{"formula": "cubic ordered Al0.25Ga0.75N", "sg": "Pm-3m", "xc": "PBEsol", "density [g/cm³]": 6.629, "mean distance to the nearest neighbour [Å]": 2.091, "lattice constant a [Å]": 4.183, "mean distance from Al to its 6 nearest neighbours [Å]": 2.091, "mean distance from Ga to its 6 nearest neighbours [Å]": 2.091}
{"formula": "monoclinic RuCo4", "sg": "C2/m", "xc": "vdW-DF-C09", "density of states within about 0.2 eV of the Fermi level [states/eV per atom]": 1.517, "spin polarisation near the Fermi level [%]": -18.15, "largest spin moment on one atom [μB]": 1.246}